Crystal & Space group & System & Method & Remark & Result \\
\hline
InSbTe3 & - & freestanding sheet, -0.75% biaxial strain in its plane & GGA-PBE & doubtful & EA 4.5 eV \\
Pr3CrCu2 & I41/amd & - & GGA-PBE & - & atomic volume 24 Å^3/atom \\
HgSTeZn & P3m1, No. 156 & - & PBE0 & - & calculated bandgap energy 1.2 eV \\
zinc-blende GeC & F-43m & +3.6% uniaxial strain along [111] & GW (G0W0@PBE) & - & calculated lowest direct bandgap 3.335 eV \\